Within LAK on r2SCAN geometries, O-substituted InP (F-43m, 3.7% O occupancy on the P site, 7.3×10²⁰ cm⁻³) (without spin-orbit coupling, r2SCAN+rVV10 cell size and shape kept as before doping, periodically spaced neutral dopants) (remark: not checked against measurements; its carriers are neither clearly free nor bound; the conduction band edge is ill-defined) is found to have a doping-induced shift of the lowest level of the split conduction band edge of -1.208 eV, a Bloch spectral weight of the lowest-lying level of the split CB edge of 31 %, an energy of the second-lowest split conduction-band-edge level in the doped crystal relative to the undoped edge of 0.285 eV and an unfolded spectral weight of the second-lowest component of the split conduction band minimum of 64 %.